DFT results

When CH₃CH(CH₃)OH* → CH₃CH(CH₃)O* + H* on Cp-precovered Ir(111) (1.9 Cp/nm²) (1.61 nm² cell) is calculated with RPBE//rev-vdW-DF2 (remark: the layer has a lower arrangement that the search missed; the reactant is unbound in this method, so this means little), the activation barrier from the adsorbed reactant is 0.66 eV.